Simulation summary

LAK on r²SCAN geometries predicts that an O atom (bonded to 3 Ga; 3.18 Å from the defect) at an O vacancy (charge +2; the missing O was bonded to 3 Ga; nearest metals Ga at 2.1 Å, Ga at 2.5 Å, Ga at 2.8 Å, Ga at 3.1 Å and Ga at 3.2 Å) in non-crystalline In-Ga oxide of metal composition In:Ga = 1:5 (remark: such values missed their lab check; a learned potential made the glass) has a ¹⁷O C_Q of 5.00 MHz. r2SCAN predicts that an O atom (bonded to 2 Ga and 2 Zn; 3.30 Å from the defect) at an O vacancy (charge 0; the missing O was bonded to 1 In, 1 Ga and 1 Zn; nearest metals Ga at 1.7 Å, Zn at 1.7 Å, In at 2.2 Å, In at 3.0 Å and Zn at 3.3 Å) in amorphous phase of In-Ga-Zn-O with 2:1:3 cation stoichiometry (remark: such values missed their lab check; a learned potential made the glass) has a ¹⁷O C_Q of -2.79 MHz and a quadrupole asymmetry parameter η of 0.76. PBEsol on r²SCAN geometries predicts that vacancy-mediated titanium diffusion in trigonal Al3Ni2 (P-3m1, trigonal) (on the Ni sublattice, in a pair with one Ni vacancy) (remark: the same calculation in r2SCAN missed its lab check; an upper bound) has an Ea for diffusion at constant cv of 1.03 eV. a mean-field microkinetic model on optB88-vdW//rev-vdW-DF2 (worse than guessing on published processes) gives the NiSi film grown by thermal ALD from sequential Ni(PF3)4 and Si2H6 exposures, in that order, on Ni/Si-terminated NiSi(111) (doses: 10 Pa for 2 s then 100 Pa for 10 s, with 5 s purges) (remark: this model missed its lab check; no growth of NiSi; that may be false, as this functional puts deposition too far uphill) a net Si atom uptake per ALD cycle at 400 °C of 0.020 atoms/nm². r2SCAN predicts that an α-In2Se3-type monolayer of AlGaTe3 (Te-Al-Te-Ga-Te from the bottom) (reversed polarity (4-fold metal at top), cell clamped to the polar one (4-fold metal at bottom)) (remark: not checked against measurements; the gap closes away from the polar form, so it's sensitive to the k-mesh; the polar form is unstable) has a ΔE_tot w.r.t. the polar polymorph of -362.10 meV per 5-atom cell. RPBE//rev-vdW-DF2 predicts that the reaction Ru(acac)3* + O* → Ru(CH3C(O)CHC(CH2)O)(acac)2* + OH* on Ru(0001) precovered with 5.0 O per nm² (1.59 nm² cell, acac: acetylacetonate) has an activation energy relative to the separately adsorbed reactants of 1.12 eV. harmonic transition-state theory on rev-vdW-DF2 predicts that the reaction HI* → H* + I* on Si-terminated tetragonal MoSi2(112) precovered with 14.5 O per nm² (1.24 nm² cell) (remark: this method missed its lab check on clean surfaces' barriers; the surface itself rearranges; the layer rearranges into a lower form than its reference; the layer has a lower arrangement that the search missed; may include a further rebuilding of the surface) has a common logarithm of the rate constant of the back reaction in s⁻¹ per site, at 300 °C and unit coverages of -8.1. r2SCAN gives one F atom captured by the Hf monovacancy in hexagonal B2Hf (P6/mmm, hexagonal) (F coordinated by 6 B and 2 Hf, vacancy formation energy included, F referenced to F2 gas and removed Hf to elemental Hf) (remark: not checked against measurements) a solution energy without ZPE correction of 4.74 eV and a ZPE-corrected solution energy of 4.76 eV. PBEsol gives the band of the Si-N stretch of NH bonded to Hf and two Si (one mode per cell) at the reacting site after the step N-H* + Hf(NMe2)4 → N-Hf(NMe2)3* + HNMe2 on a-Si3N4 surface (4.3 NH2 nm⁻², 4.3 NH nm⁻²) (1.2 nm² surface cell) (remark: not checked against measurements; one small patch, and a learned potential made the glass; the product may have lower forms) an out-of-plane IR intensity per cell of 5.8 km/mol. harmonic transition-state theory on rev-vdW-DF2 predicts that adsorbed CH3N → adsorbed CH3 + adsorbed N on θ-CuAl2(101) with Al/Cu termination (remark: this method missed its lab check on barriers) has a log10 of the forward rate coefficient in s⁻¹ at 200 °C of -6.1, a log10 of the forward rate coefficient in s⁻¹ at 300 °C of -2.6 and a log10 of the forward rate coefficient in s⁻¹ at 400 °C of -0.2. LAK ΔSCF on r²SCAN geometries predicts that an O atom (neighbours Zn at 2.07 Å (which has 4 O), Zn at 2.12 Å (4 O), In at 2.16 Å (5 O), In at 2.20 Å (5 O); 3.0 Å from the defect) at an O vacancy holding one H (charge +1; as H on metal; the missing O was bonded to 1 In and 3 Zn; nearest metals Zn at 1.9 Å, Zn at 2.0 Å, In at 2.3 Å, Zn at 2.6 Å and Zn at 3.4 Å) in non-crystalline In-Zn oxide of metal composition In:Zn = 1:2 (remark: not checked against measurements; a learned potential made the glass; without the cell's charged background, about 0.2 eV higher per unit of positive charge) has an oxygen 1s core-level binding energy minus its mean value in the film without defects of -0.26 eV. r²SCAN ΔSCF on r²SCAN+rVV10 geometries gives an F atom (bonded to Zr of the surface) of reacted ClF3 (split into ClF (on O and Zr) and 2 × F (on Zr)) on clean (-111) face of ZrO2 in the monoclinic phase (surface coverage 0.75 nm⁻²) (remark: not checked against measurements; other products may be lower) a F 1s core-level shift vs. the mean of the 3 F atoms bonded to Cl in gas-phase ClF3 of -4.48 eV, an initial-state effect on the fluorine 1s binding-energy shift with respect to F bound to Cl in gas-phase ClF3, an average over 3 such atoms of -3.13 eV and a ΔEFS(F 1s) relative to the mean over 3 F atoms bonded to Cl in gaseous ClF3 of -1.35 eV. ωB97M-V/SMD//B3LYP-D4 predicts that the aqueous oxidation of the Ge-Ge bond of GeH2(GeH3)-GeH3 (a cluster model of germanium) by H2O2 (6 further explicit waters, etchant at 1 mol/L, one-step oxidation) (remark: this method missed its lab check) has a ΔE_elec of the reactant complex vs. separated reactants of -25.5 kJ/mol, an electronic energy of the transition state relative to the separated reactants (2 Ge-O bonds form, Ge-Ge breaks and O-O breaks) of 124.2 kJ/mol and an electronic energy of the product complex relative to the isolated reactants of -381.2 kJ/mol. r²SCAN on HSE06 geometries predicts that chromium at an interstitial site paired with a substitutional zinc atom in c-Si (charge -1, spin 5/2, about C3v symmetry, nucleus: Si with 4 Si at 2.36 Å, 4.53 Å from the atom with the most spin, mean of 3 alike) (remark: the isotropic part lacks core polarization) has a ²⁹Si Fermi contact term of -4.62 MHz and an anisotropic ²⁹Si hyperfine constant b (A∥ = a + 2b) of -0.12 MHz. RPBE gives the fcc Ir(111) / Ir2Si-terminated MnP-type IrSi(101) junction (bottom → top, 12:3 surface cells, ε_max = 1.8%, close-packed rows ∥) (remark: the same calculation in r2SCAN missed its lab check; an idealized interface) an adhesion work of IrSi atop Ir of 3.03 J/m^2. r²SCAN-D4//ωB97X-D3(BJ) predicts that the gas-phase adduct of MoI4 with HCOOH preceding protonolysis to Mo(HCOO)I3 and HI (S = 1) (remark: not checked against measurements) has an enthalpy minus the summed enthalpies of the isolated reactants, all at 298 K of -42.0 kJ/mol. r2SCAN gives F on N's site near the interface of Si3N4 on the polar faces of GaN (3.2 Å into the GaN from interface 1, the Ga face, (0001), of GaN against Si3N4) (remark: one site in one model; the same calculation in HSE06 missed its lab check) a +2/0 CTL relative to the GaN VBM of 1.94 eV. r²SCAN on HSE06 geometries predicts that yttrium-site silicon in cubic O3Y2 (charge 0, spin 1/2, on the Y site with 6 O at a mean 2.28 Å, about C1 symmetry, nucleus: O with 4 Y at 2.21 to 2.31 Å, 2.31 Å from the atom with the most spin) (remark: this charge is never the stable one; in a test radical the isotropic part was over 25% off the all-electron value) has an a_iso(¹⁷O) of -12.0 MHz and an anisotropic part b of the ¹⁷O hyperfine interaction (A∥ = a_iso + 2b) of -2.11 MHz. r²SCAN on HSE06 geometries predicts that Cr on Ge's site in rutile GeO2 (P42/mnm) (charge +1, spin 1/2, about D2h symmetry, nucleus: Ge with 6 O at 1.87 to 1.96 Å, 3.46 Å from the atom with the most spin, mean of 4 alike) (remark: the isotropic part lacks core polarization) has an isotropic component of the germanium-73 hyperfine tensor of -4.26 MHz and a uniaxial part (A∥ − A_iso)/2 of the Ge-73 hyperfine tensor of -0.27 MHz. RPBE//rev-vdW-DF2 predicts that the reaction Al(CH3)3* + CuCl* → Al(CH3)3Cl* + Cu* on Al/Cu-terminated η2-CuAl(001) (axes b < c < a) (remark: only an estimate, as no saddle converged; further bonds break past the saddle) has an activation energy relative to the separately adsorbed reactants of 0.75 eV. PBEsol ΔSCF on HSE06 geometries predicts that a Si atom (bonded to 1 O at 1.62 Å, 2 N at 1.70 to 1.78 Å and 1 Cl at 2.07 Å; bonded to the added Cl; 4.1 Å into the amorphous Si4O5N2 from the interface) at a Si dangling bond (backed by two N and one O) with added Cl (charge 0; 4.2 Å into the amorphous Si4O5N2 from the interface) in a stack of Si4O5N2 on (001)-oriented Si (remark: atoms' shifts narrowly missed their lab check; one small model of the interface; the frozen core made Si's shifts 12% too large in test molecules) has a ΔBE (Si 2p, same atom, with defect minus without) of 0.81 eV, a Si 2p chemical shift due to initial-state effects, relative to the same atom in the defect-free system of 0.89 eV and a final-state contribution to the Si 2p core-level shift relative to the same atom without the defect of -0.08 eV. PBEsol on HSE06 geometries predicts that hafnium-site tungsten paired with hafnium-site silicon in HfO4Zr (Pc, monoclinic) (polar orthorhombic phase, Hf and Zr in alternate (001) planes, charge +1, spin 1/2, about C1 symmetry, nucleus: Hf with 7 O at 2.02 to 2.29 Å, 3.75 Å from the atom with the most spin) has a Voronoi spin population of the atom of 0.005 electrons. RPBE on r²SCAN+rVV10 geometries predicts that one Co atom on free-standing monolayer 1T-PtS2 with two S vacancies, one in each face and as close as they can be (remark: not checked against measurements; the empty opening is metastable; assumes that the spin changes freely; leaving the opening costs more) has an Eb for penetration through the sheet, from the landing site of 0.59 eV. r2SCAN predicts that indium-site zirconium paired with indium-site gallium in bixbyite In2O3 (charge +1, on the In site with 6 O at 2.18 Å and the In site with 6 O at 2.13 to 2.23 Å, atom: O with 1 Zr at 2.08 Å, 1 Ga at 2.11 Å and 2 In at 2.29 Å, 2.1 Å from the defect) has a net Bader charge on O in the ground state of -1.32 e and a Bader charge difference Δq of O (defective minus pristine crystal) of -0.03 e. r²SCAN ΔSCF on r²SCAN+rVV10 geometries gives a C atom (bonded to 3 H and In; C-In 2.11 Å) of intact adsorbed InMe3 on AlN(0001) with a 3:4 ratio of adsorbed F to top-layer Al (surface coverage 1.00 nm⁻²) (remark: its lab check passed, but had no case like this; the slab has an unscreened polarization field; partly dissociated, with a bond stretched by over 18%; the slab's own field lowers the top's lines by roughly 0.55 eV against the substrate's; at best metastable, as a reacted form is lower; a bond of the surface opens) a C 1s core-level binding energy (CLBE, from the surface's pre-adsorption vacuum level, aligned to one measured peak) of 290.65 eV. HSE06 ΔSCF on r²SCAN geometries gives Zn on Ga's site next to interstitial H in zinc-blende GaAs (F-43m) (charge 0, atom: As with 1 H at 1.52 Å and 3 Ga at 2.46 Å, 1.5 Å from the defect) (remark: such values missed their lab check; one k-point can split like atoms by about 0.3 eV) an As 3d binding energy shift with respect to the pristine bulk of 0.58 eV. r2SCAN gives Hf diffusion along the Ru(0001)/Ti-terminated TiN(111) coincidence interface (domain-matched at 16:13 surface unit cells, 13.9° twist, TiN carrying strains of 0.3% and 0.3%) (remark: this method missed its lab check; an idealized interface) a migration energy of the substitutional hafnium–ruthenium vacancy complex along [2-1-10] of 2.61 eV and a migration energy of the substitutional hafnium–ruthenium vacancy complex along [01-10] of 2.61 eV. HSE06 gives Mg on Dy's site in Dy2O3 (Ia-3) (on the 8a site with 6 O neighbours at a mean 2.28 Å, with the pure elements as reservoirs) (remark: the guest's 4f shell is frozen; not checked against measurements) a formation energy at the VBM for charge state +3 of 3.55 eV. r²SCAN+rVV10 gives a shorted capacitor of wurtzite AlN (0001) between Pt(111) electrodes (8 cation planes thick, fcc Pt strained to fit the film, abrupt single-domain model, with 1/3 N removed for each outermost cation at its top interface, polarized toward the top interface, at the interface that the polarization points toward) (remark: not checked against measurements; an electrode reconstructed) an Al(film)–Pt(electrode) contacts per unit interface area of 24.0 per nm², a minimum distance between Al in the film and Pt in the electrode of 2.39 Å and an average Al(film)–Pt(electrode) contact distance of 2.41 Å. PBEsol on HSE06 geometries gives a nitrogen vacancy defect paired with gallium-site zinc in wurtzite GaN (charge +1, spin 1/2, about Cs symmetry, nucleus: Ga with 4 N at 1.93 to 1.99 Å, 6.24 Å from the atom with the most spin) (remark: this charge is never the stable one; rough, as it's sensitive to the k-mesh; the isotropic part lacks core polarization) a Fermi contact term for ⁶⁹Ga of 32.7 MHz and an axial hyperfine coupling constant b of ⁶⁹Ga (with A∥ = a + 2b) of 1.21 MHz. HSE06-D3(BJ)//r²SCAN+rVV10 gives the etch step O3(g) → O (on 1 S) + O2 (near the surface, with no covalent bond to it) (O3 breaking its O-O bond) on MoS2 in monolayer form (1.40 nm² supercell) (remark: not checked against measurements; a spin crossing wasn't calculated; its electronic state is in doubt) an activation energy Ea, referenced to the adsorbed state of 0.86 eV, a reverse activation energy of 3.20 eV and an effective barrier, defined as the largest rise from any state to a later state of 0.86 eV. LC-ωPBE-D3(BJ)/SMD//B3LYP-D4 gives H3O⁺-assisted cleavage of the Si–O bond by H3PO4 in water for the Si(OSiH3)2(OH)-OSiH3 cluster model of SiO2 (explicit solvation by 3 extra waters, 1 molar etchant in preassociated form, associative channel) (remark: this method missed its lab check) a G(product complex) − G(separated reactants) at 25 °C of 36.6 kJ/mol.